Computed values

At the r2SCAN+rVV10 level, sulvanite-type Cu3VTe4 shows an energy offset between the first and second valence bands of 0.00 eV.

At the r²SCAN level, orthorhombic Er3O2F5 in Pnma, no. 62 shows an energy offset between the first and second valence bands of 0.00 eV.

According to r²SCAN, tetragonal Na4OI2 in I4/mmm, no. 139 has an energy offset between the first and second valence bands of 0.00 eV.

At the r2SCAN+rVV10 level, monoclinic NH4Au(SCN)2 in C2/c, no. 15 shows an energy offset between the first and second valence bands of 0.00 eV.

According to r²SCAN, tetragonal BaMgPF in P4/nmm, no. 129 has an energy offset between the first and second valence bands of 0.00 eV.

At the r2SCAN+rVV10 level, C19H20INO3 in P1 shows an energy offset between the first and second valence bands of 0.59 eV.

According to r²SCAN, cubic RbSm3F10 in Fm-3m, no. 225 has an energy offset between the first and second valence bands of 0.00 eV.

At the r2SCAN+rVV10 level, C2H24Co2N22O8 in P-1 shows an energy offset between the first and second valence bands of 0.06 eV.

According to r2SCAN+rVV10, trigonal RbTmSnBr6 in P312, no. 149 has an energy offset between the first and second valence bands of 1.10 eV.

At the r2SCAN+rVV10 level, CsRbCdBr4 in Ama2 shows an energy offset between the first and second valence bands of 0.00 eV.

According to r2SCAN+rVV10, Al(NH3)2Br3 in C2/m has an energy offset between the first and second valence bands of 0.57 eV.

According to r²SCAN, Ra2LaSbO6 in Fm-3m has an energy offset between the first and second valence bands of 0.00 eV.

According to r2SCAN+rVV10, triclinic C16H12BrN3S in P-1, no. 2 has an energy offset between the first and second valence bands of 0.29 eV.

At the r2SCAN+rVV10 level, cubic CsAg3TiSe4 in P-43m, no. 215 shows an energy offset between the first and second valence bands of 0.00 eV.

At the r²SCAN level, orthorhombic Ho(CO3)(OH) in P212121, no. 19 shows an energy offset between the first and second valence bands of 0.00 eV.

At the r²SCAN level, monoclinic YAgSnS3 in C2/m, no. 12 shows an energy offset between the first and second valence bands of 0.39 eV.

According to r²SCAN, orthorhombic BiOF in Pnma, no. 62 has an energy offset between the first and second valence bands of 0.00 eV.

At the r²SCAN level, Cs4YAc3O8 in R-3m shows an energy offset between the first and second valence bands of 0.00 eV.

At the r²SCAN level, K2SnSi6O15 in P-1 shows an energy offset between the first and second valence bands of 0.15 eV.

According to r2SCAN+rVV10, trigonal MoSeS in P-3m1, no. 164 has an energy offset between the first and second valence bands of 0.52 eV.

According to r²SCAN, langbeinite-type K2Mg2Be3F12 has an energy offset between the first and second valence bands of 0.00 eV.

According to r²SCAN, SiO2 in Imma has an energy offset between the first and second valence bands of 0.00 eV.

At the r2SCAN+rVV10 level, Ag3BrCl2 in Cc shows an energy offset between the first and second valence bands of 0.00 eV.

According to r²SCAN, tetragonal RaBe2P2 in I4/mmm, no. 139 has an energy offset between the first and second valence bands of 0.00 eV.

At the r2SCAN+rVV10 level, rhombohedral MgI2 in R-3m, no. 166 shows an energy offset between the first and second valence bands of 0.00 eV.

At the r²SCAN level, cubic BaCaYSbO6 in F-43m, no. 216 shows an energy offset between the first and second valence bands of 0.00 eV.

At the r2SCAN+rVV10 level, monoclinic RbYGeS3 in P21/m, no. 11 shows an energy offset between the first and second valence bands of 0.69 eV.

At the r2SCAN+rVV10 level, Cs3La2DyS6 in C2/m shows an energy offset between the first and second valence bands of 0.00 eV.

According to r²SCAN, cubic LiVOsGe in F-43m, no. 216 has an energy offset between the first and second valence bands of 0.00 eV.

According to r2SCAN+rVV10, Tl5Br2F3 in C2/m has an energy offset between the first and second valence bands of 0.48 eV.

According to r2SCAN+rVV10, C3H9N9O in P21 has an energy offset between the first and second valence bands of 0.00 eV.

According to r2SCAN+rVV10, tetragonal Cs3Sr2I2Cl5 in I4/mmm, no. 139 has an energy offset between the first and second valence bands of 0.00 eV.